First-principles data

When Al-doped layered hexagonal Zn0.67Mg0.33O with charge-compensating cation vacancies (Al on 8.33%, vacancies on 4.17% of cation sites), layers held flat (cell and ions relaxed to zero stress, single Zn26Mg16Al4O48 SQS cell) is calculated with r2SCAN+rVV10 (remark: not checked against measurements), the unit-cell dimension a is 3.410 Å and the lattice constant c is 4.312 Å.
When gaseous Ru(iPrCp) (name: (isopropylcyclopentadienyl)ruthenium) is calculated with binary-encounter-Bethe (BEB) theory on G0W0 levels//ωB97X-D3(BJ) (remark: not checked against measurements), the total electron ionization cross section at 8 eV is 1.16 Å², the total electron ionization cross section at 10 eV is 2.89 Å², the total electron ionization cross section at 12 eV is 4.79 Å², the total electron ionization cross section at 15 eV is 8.51 Å², the total electron ionization cross section at 20 eV is 14.9 Å² and the total electron ionization cross section at 30 eV is 23.4 Å².
When a near-interface oxygen vacancy in the HfO2/Ga-terminated GaAs(001) stack (3.5 Å into the amorphous HfO2 from interface 2, the lower cation-terminated (001) face of GaAs against HfO2, at a site bonded to 2 Hf) is calculated with HSE06 (remark: one site in one model; the defect moves or rebonds away from this site), the spin-only total magnetic moment of the supercell, charge state +2 is 0.00 μ_B and the R_min(Hf-Hf) across the vacancy (charge +2) is 4.01 Å.
We ran HSE06 on r2SCAN geometries on a Ga atom (bonded to 5 O at 1.88 to 1.98 Å) (the lower in coupling of 2 such) in indium gallium oxide (amorphous, 1 In per 5 Ga) (pristine structure from quench run 7) (remark: such values missed their lab check; a learned potential made the glass) and found that its nuclear quadrupole coupling constant C_Q of ⁷¹Ga is 15.6 MHz.
When gaseous Co(O2CH)2 (name: bis(formato)cobalt) is calculated with binary-encounter-Bethe (BEB) theory on G0W0 levels//ωB97X-D3(BJ) (remark: not checked against measurements), the peak electron-impact total ionization cross section (TICS) is 13.1 Å² and the electron kinetic energy at the ionisation cross-section peak (E_peak) is 102 eV.
When HfO2 (polar orthorhombic, No. 29) doped with Ba and Ta on 6.25% and 12.5% of the cation sites respectively (cell and ions relaxed to zero stress, single Hf26Ta4Ba2O64 SQS cell) is calculated with LDA (remark: not checked against measurements), the mean electronic dielectric constant is 5.32.
We ran r2SCAN on an O atom (bonded to 3 In, 1 Ga and 1 Zn at 1.90 to 2.60 Å) in amorphous In-Ga-Zn-O (In:Ga:Zn = 2:1:1) (pristine structure from quench run 8) (remark: such values missed their lab check; a learned potential made the glass; the sign means little, as η is near 1) and found that its ¹⁷O quadrupole coupling constant (C_Q) is 1.57 MHz and its η (EFG) is 0.95.
We ran r2SCAN on GaN in the zinc blende structure with magnesium occupying 18.8% of the cation sites and compensating vacancies at 6.25% of the nitrogen sites (cell and ions relaxed to zero stress, single Ga39Mg9N45 SQS cell) (remark: the same calculation in HSE06 missed its lab check) and found that its computed bandgap energy (counting any defect levels) is 0.97 eV.
When the step HCOOH* → CHOH* + O* on hfac-precovered Ir(211) (1.6 hfac/nm²) (1.82 nm² cell, hfac: hexafluoroacetylacetonate) is calculated with rev-vdW-DF2, the d(O–C) at the transition state for the bond being cleaved is 1.90 Å, the imaginary frequency of the transition state (magnitude, rigid slab) is 262 1/cm, the total net Bader charge of the adsorbed species in the TS geometry is -0.38 e and the ΔZPE‡ (forward) is -0.03 eV.
When an In atom (bonded to 6 O; 3.90 Å from the defect) at an O vacancy (charge +2; the missing O was bonded to 1 In and 2 Zn; nearest metals In at 2.2 Å, Zn at 2.3 Å, Zn at 2.5 Å, In at 3.2 Å and In at 3.7 Å) in indium zinc oxide (amorphous, 5 In per 1 Zn) is calculated with r2SCAN (remark: not checked against measurements; a learned potential made the glass; without the cell's charged background, about 0.2 eV higher per unit of positive charge; with the core hole its sign may differ), the initial-state chemical shift of the In 1s binding energy from its mean in the defect-free film is -0.17 eV and the defect-induced initial-state shift in the In 1s binding energy of the same atom is 0.04 eV.
We ran detailed balance with unit sticking on rev-vdW-DF2 on N2 adsorbed on Al/Cu-terminated θ-CuAl2(101) (remark: this method missed its lab check on binding energies) and found that its log10 k_des (s⁻¹) at 200 °C is 12.4, its log10 k_des (s⁻¹) at 300 °C is 12.4 and its log10 k_des (s⁻¹) at 400 °C is 12.3.
When a bilayer of GaSe-type Ga2SeTe (Te-Ga-Ga-Se from the bottom) on SnSe2 in AbC AccA stacking (site letters run upward, cations lowercase and anions uppercase, layers constrained to equal in-plane lattice constants) is calculated with HSE06-D3(BJ) on r2SCAN+rVV10 geometries (remark: not checked against measurements), the Δφ (electrostatic potential in vacuum, above minus below) is -186.2 mV.
We ran HSE06 on r2SCAN geometries on an O atom (bonded to 2 Ga and 1 Zn; 3.99 Å from the defect) at interstitial H (charge +1; as a hydroxyl; nearest metals Ga at 2.3 Å, Ga at 2.3 Å, Zn at 2.4 Å, Ga at 2.7 Å and Zn at 3.0 Å) in amorphous Ga-Zn oxide (Ga:Zn = 1:1) (remark: such values missed their lab check; a learned potential made the glass; includes a lasting rearrangement of the glass) and found that its ¹⁷O quadrupole coupling constant (C_Q) is 4.58 MHz.
We ran ωB97X-D3(BJ) on the gas-phase insertion Pt(MeCp)(CH3)3 + SiF2 → Pt(SiF2CH3)(MeCp)(CH3)2 and found that its q_Hirshfeld(Pt) in the product is 0.40 e and its q_Hirshfeld(Si) in the product is 0.36 e.
When Rh on the In site (Rh_In) in rhombohedral indium gallium zinc oxide (space group R3m, no. 160) (ordered structure, neutral defects, concentration 1 × 10²⁰ cm⁻³, directionally averaged) is calculated with r2SCAN + T-matrix and Boltzmann transport (remark: this method missed its lab check; the real, disordered material conducts heat much less well), the κ_lat at room temperature with the defects modeled as pure mass disorder is 23.9 W m-1 K-1 and the κ_L (300 K, defect IFC perturbation only) is 23.0 W m-1 K-1.
When a near-interfacial Ge DB with three back bonds to Si in a stack of SiO2 on strain-relaxed (001) Si0.75Ge0.25 (0.5 Å into the Si0.75Ge0.25 from interface 2, total charge +1, reaction: Ge-H + H in a bond of the channel → bare Ge + H2) is calculated with HISS (remark: one path at one site in one model; may include a change elsewhere in the stack; the same calculation in HSE06 missed its lab check), the reverse activation energy is 0.81 eV.
When an O atom (bonded to 2 Ga and 1 Zn; 2.70 Å from the defect) at an O vacancy with one H 4.1 Å away (charge -1; as H on metal; the missing O was bonded to 2 Ga and 1 Zn; the metals nearest to the vacant site are Zn at 1.3 Å, Ga at 1.4 Å, Ga at 2.5 Å, Ga at 3.3 Å and Ga at 3.7 Å) in gallium zinc oxide (amorphous, 2 Ga per 1 Zn) is calculated with LAK on r2SCAN geometries (remark: such values missed their lab check; a learned potential made the glass; metals trap two of the electrons; includes a lasting rearrangement of the glass), the ¹⁷O quadrupole coupling constant (C_Q) is 4.51 MHz.
When the reactant complex of the gas-phase ligand exchange Ir(CH2CHCHCH2)Cp + Al(CH3)3 → Ir(CH2CHCHCH2)(CH3) + Al(CH3)2Cp (singlet) is calculated with r2SCAN-D4//ωB97X-D3(BJ) (remark: not checked against measurements), the ΔH(298 K) relative to separated reactants is -52.0 kJ/mol.
When ZnEt2 adsorbed on bare tetragonal SrTiO3(001), SrO-ended (coverage 0.83 × 10¹⁴ cm⁻², molecular state) is calculated with r2SCAN+rVV10 (remark: not checked against measurements; the real surface's reconstruction is left out), the electronic adsorption energy ΔE_ads, exothermic negative is -1.55 eV.
We ran r2SCAN on interstitial He (He_i) in tetragonal tantalum (space group P4_2/mnm, no. 136) (other low-energy He position, CN = 4 (Ta), 1.83 Å to the nearest regular Ta lattice site) and found that its lowest of the three local vibrational mode energies of He (host atoms fixed) is 36 meV, its intermediate ħω of the three localized He modes in a rigid host lattice is 39 meV and its highest vibrational mode energy ħω of He (host atoms fixed) is 75 meV.
We ran r2SCAN+rVV10 on a C atom (in C11H10Co2O5; bonded to O and Co, and to Pt of the surface; one of 3 alike) of the adsorbed product of the step CCTBA → CO* + C11H10Co2O5* (CCTBA dissociates at its Co-C bond) on pristine Pt(111) (adsorption density 0.94 nm⁻²) (remark: the program warned about the relaxation's electronic state; the product may have lower forms) and found that its r(C-O) is 1.17 Å, its r(C-Co) is 1.97 Å, its C–Pt bond length to the surface is 1.96 Å and its vertical distance above the highest heavy atom of the adsorbate-free surface is 2.1 Å.
When wurtzite AlN with 4.17% Sr and 4.17% Si on the cation sublattice (zero stress, one Al44Sr2Si2N48 SQS supercell, coherent switching path through the planar layered-hexagonal structure) is calculated with r2SCAN+rVV10 (remark: this method missed its lab check; real films switch at far lower fields), the E_c (intrinsic, max. path slope, forward) is 35.7 MV/cm and the homogeneous-switching coercive field from the path's steepest slope, backward is 36.5 MV/cm.
We ran r2SCAN on r2SCAN+rVV10 geometries on a surface O atom (bonded to 3 In, and to C of the adsorbate; 0.2 Å above the adsorbate-free surface's top heavy atom) beside intact adsorbed hexafluoroacetylacetone (enol) on In2O3(111) (bixbyite, clean surface) (adsorption density 0.56 nm⁻²) and found that its Bader atomic charge q(O) in the electronic ground state is -1.23 e and its final-state Bader charge of O, including the core-hole charge is -0.75 e.
We ran HSE06//r2SCAN+rVV10 on the reaction O(surface) + 2 HF(g) → 2 F(surface) + H2O(g) on initially clean monoclinic WO3(001) with 3.7 O per nm² each replaced by 2 F (surface unit cell of 1.08 nm²) (remark: not checked against measurements; a rebuilt layer, which a real surface needn't reach) and found that its average ΔE of reaction over the coverage range from zero to the present coverage is -0.55 eV and its average reaction energy from 2.8 per nm² to this coverage is -0.64 eV.